{"formula": "amorphous InGaZnO4", "case": "O atom (bonded to 2 In, 1 Ga and 1 Zn; 3.57 Å from the defect) at an O vacancy (charge 0; the missing O was bonded to 1 In, 1 Ga and 1 Zn; nearest metals Zn at 1.7 Å, Ga at 1.7 Å, In at 2.5 Å, Ga at 2.6 Å and In at 2.9 Å)", "xc": "HSE06 on r²SCAN geometries", "remark": "such values missed their lab check; a learned potential made the glass; includes a lasting rearrangement of the glass", "electric quadrupole coupling constant C_Q of the O-17 nucleus [MHz]": 1.53}